Simulation summary

[DFT (PBEsol)] tetragonal Zr2Pd2AlSb (110) surface (space group I-42d), 4.4 Å thick: workfunction = 4.0 eV